Cl-terminated Si0.5Ge0.5(100)-(2×1) with one Cl per dimer atom, etch step (*Si)2(*SiCl)GeCl + H(g) → (*Si)(*SiCl)GeHCl + *Si• (H• breaking the Ge-Si back bond, from the Ge side), initial-state d(Ge–Cl) = 2.16 Å, d(Ge–Si) = 2.40, 2.41, 2.46 Å, broken bond 2.41 Å, 1.22 nm² surface cell by r2SCAN+rVV10 (remark: not checked against measurements; one random arrangement of the alloy) -> reaction energy (from the separated reactants to the product) -0.81 eV
amorphous Zr2Al2O7, reaction Al-O + HCl → Al-Cl + H-O of one molecule with one Al-O bond, mean over 3 typical bonds by PBE0-D3(BJ) on r2SCAN+rVV10 geometries (remark: the same calculation in r2SCAN+rVV10 missed its lab check on reaction energies; a learned potential made the glass; the search is unsure in glasses with a metal; many such bonds gave no path; at some sites the attacked bond doesn't fully break; at some sites it includes a lasting rearrangement of the glass) -> reaction energy (from the free gas and the empty glass, negative if favourable) 1.55 eV
HCN* → CN* + H* on Ir(111) at a CN precoverage of 6.8 nm⁻², cell cross-section 1.03 nm^2 by optB88-vdW//rev-vdW-DF2 (remark: not checked against measurements; the layer rearranges into a higher form than its reference, and a lower one may exist; the search may have missed a lower arrangement of the layer) -> reaction energy (each species adsorbed separately) 1.33 eV
reaction Rh(C2H4)2(acac)* → Rh(C2H4)(acac)* + C2H4* on Rh(100), acac: acetylacetonate by RPBE//rev-vdW-DF2 (remark: this method puts whole depositions too far uphill) -> reaction energy (each species adsorbed separately) -1.07 eV